Calculated properties

| formula | space group | case | theory | remark | highest-frequency Γ mode without LO–TO splitting [1/cm] |
|---|---|---|---|---|---|
| InAl2N3 | Cc | constrained to the GaAl2N3 lattice | PBEsol | without LO-TO splitting | 832 |
| cubic zirconium nitride | - | - | MACE-MPA-0 (machine-learned potential) | without LO-TO splitting | 413 |